First-principles data

[r2SCAN+rVV10] orthorhombic Ra₃ThS₇ (No. 44): formation energy per atom = -1.96 eV/atom
[r2SCAN+rVV10 shifted to the HSE06 gap] orthorhombic CsNa₂I₃ (No. 71): long-wavelength limit of the optical refractive index n∞ = 1.76, clamped-ion dielectric permittivity ε(∞) = 3.11, index of refraction at 589 nm = 1.81, zero-frequency electronic birefringence Δn(0) = 0.016, Δn at 589 nm = 0.018, Abbe number (νd) = 26